Calculated properties

tetragonal Ba-Cu-Sn compound BaCuSn<sub>3</sub> (I4mm, No. 107) was studied in DFT-PBEsol, where its formation energy from the elements equals -0.45 eV atom⁻¹.
Within DFT-r2SCAN, tetragonal Ir-Co-Pt compound IrCo<sub>2</sub>Pt (P4/nmm, No. 129) (remark: doubtful: it includes the strain energy of another functional's geometry) is found to have a formation energy from the elements of 0.03 eV atom⁻¹.
Within DFT-HSE06, orthorhombic In<sub>2</sub>AlGaNAs<sub>3</sub> (Aem2, No. 39) (remark: doubtful: it includes the strain energy of another functional's geometry) is found to have a formation energy from the elements of -0.32 eV atom⁻¹.
Within DFT (LDA), tetragonal barium copper oxide BaCu<sub>2</sub>O<sub>2</sub> (I4<sub>1</sub>/amd, No. 141) (remark: doubtful: it includes the strain energy of another functional's geometry) is found to have a formation energy from the elements of -1.56 eV atom⁻¹.
Within DFT-HSE06, triclinic Ba<sub>4</sub>In<sub>2</sub>Te<sub>3</sub>Se<sub>5</sub> (P1, No. 1) (remark: doubtful: it includes the strain energy of another functional's geometry) is found to have a formation energy from the elements of -1.45 eV atom⁻¹.
rhombohedral silver gold indium oxide AgAu<sub>3</sub>In<sub>4</sub>O<sub>8</sub> (R-3m, No. 166) was studied in DFT (LDA) (remark: doubtful: it includes the strain energy of another functional's geometry), where its formation energy from the elements equals -1.27 eV atom⁻¹.
Within OFR2, cubic strontium ruthenium hydride Sr<sub>2</sub>RuH<sub>6</sub> (Fm-3m, No. 225) (remark: doubtful: it includes the strain energy of another functional's geometry) is found to have a formation energy from the elements of -0.66 eV atom⁻¹.
Within DFT-HSE06, monoclinic scandium gallium aluminum oxide ScGa<sub>2</sub>AlO<sub>6</sub> (C2/c, No. 15) is found to have a formation energy from the elements of -2.68 eV atom⁻¹.
Within mBEEF, rhombohedral potassium ruthenium oxide KRuO<sub>3</sub> (R-3m, No. 166) (remark: doubtful: it includes the strain energy of another functional's geometry) is found to have a formation energy from the elements of -1.41 eV atom⁻¹.
monoclinic LaTaN<sub>2</sub>O (P2<sub>1</sub>/m, No. 11) was studied in r²SCAN+D3(BJ)-ATM, where its formation energy from the elements equals -2.17 eV atom⁻¹.
Within MACE-MPA-0 (machine-learned potential), tetragonal Hf-Rh-Zn compound Hf<sub>5</sub>Rh<sub>4</sub>Zn (P4/mmm, No. 123) is found to have a formation energy from the elements of -0.74 eV atom⁻¹.
orthorhombic Hf-Ti-W compound Hf<sub>3</sub>Ti<sub>2</sub>W (Cmmm, No. 65) was studied in DFT-r2SCAN, where its formation energy from the elements equals 0.12 eV atom⁻¹.
ScInTe3 (Cmc21) was studied in MACE-MPA-0 (machine-learned potential) (remark: doubtful: it includes the strain energy of another functional's geometry), where its formation energy from the elements equals -0.77 eV atom⁻¹.
Within DFT (LDA), ZrSc2Ir6Co3 (C2/m) (remark: doubtful: it includes the strain energy of another functional's geometry) is found to have a formation energy from the elements of -0.45 eV atom⁻¹.
HfSe2 (Pca21) was studied in DFT-r2SCAN, where its formation energy from the elements equals -1.36 eV atom⁻¹.
Pb3Sn2S3TeSe (Cm) was studied in DFT-r2SCAN (remark: doubtful: it includes the strain energy of another functional's geometry), where its formation energy from the elements equals -0.51 eV atom⁻¹.
monoclinic Ga<sub>4</sub>S<sub>3</sub>Te<sub>3</sub> (Cm, No. 8) was studied in r²SCAN+D3(BJ)+SOC (remark: doubtful: it includes the strain energy of another functional's geometry), where its formation energy from the elements equals -0.45 eV atom⁻¹.
Within DFT-HSE06, orthorhombic CaHOF (Pmn2<sub>1</sub>, No. 31) is found to have a formation energy from the elements of -2.74 eV atom⁻¹.
Within MACE-MPA-0 (machine-learned potential), orthorhombic barium strontium oxide BaSrO<sub>2</sub> (Cmmm, No. 65) is found to have a formation energy from the elements of -2.65 eV atom⁻¹.
Sc3Zn2In (P4/mmm) was studied in r²SCAN+SOC, where its formation energy from the elements equals -0.47 eV atom⁻¹.
tetragonal tantalum vanadium chromium carbide Ta<sub>8</sub>VCrC<sub>8</sub> (P4/m, No. 83) was studied in PET-OMat-S (machine-learned potential), where its formation energy from the elements equals -0.58 eV atom⁻¹.
orthorhombic Co-Ni-Zn compound CoNi<sub>5</sub>Zn<sub>6</sub> (Cmmm, No. 65) was studied in DFT-r2SCAN, where its formation energy from the elements equals -0.19 eV atom⁻¹.
tetragonal lead cadmium mercury selenide PbCdHg<sub>2</sub>Se<sub>4</sub> (I-42m, No. 121) was studied in DFT-PBEsol, where its formation energy from the elements equals -0.28 eV atom⁻¹.
Within SevenNet-l3i5 (machine-learned potential), LaAuZn2In (I-4m2) is found to have a formation energy from the elements of -0.50 eV atom⁻¹.